## (111)Si/SiO2 structure, Si atom (bonded to 3 O at 1.63 to 1.64 Å and 1 Si at 2.38 Å; 1.4 Å from the defect's centre; 2.4 Å into the amorphous SiO2 from the interface) at an O vacancy (charge 0; 2.2 Å into the amorphous SiO2 from the interface) in a stack
r2SCAN ΔSCF on HSE06 geometries results
remark: atoms' shifts narrowly missed their lab check; one small model of the interface; the frozen core made Si's shifts 12% too large in test molecules; includes this model's interface dipole
core-level Si 2p binding-energy shift (relative to the mean line inside the Si without the defect): 2.91 eV